Calculated properties

BaPd3Ag2 (P6/mmm, hexagonal) by r2SCAN → mean Bader basin volume (Ba) 24.8 Å³, mean Bader basin volume (Pd) 20.5 Å³, mean Bader basin volume (Ag) 18.2 Å³
La2AgAu4Ga3 (P-4m2, tetragonal) by r2SCAN → mean Bader basin volume (La) 22.8 Å³, mean Bader basin volume (Ag) 19.3 Å³, mean Bader basin volume (Au) 25.1 Å³, mean Bader basin volume (Ga) 16.0 Å³